Calculations on Zn on the Cu site (Zn_Cu) in CuAg3F8 [R-3m, No. 166] (1 out of 4) with r2SCAN yield an a-axis length of 7.451 Å, a lattice parameter c of 9.470 Å, a doped-site bond distance d_avg, averaged over the 6 nearest neighbours of 2.016 Å and a lattice volume change on a per-atom basis of 0.054 %.
With r2SCAN, we obtain for TiCuAl4 [I4/mmm] an a-axis length of 6.361 Å and a lattice parameter c of 5.475 Å.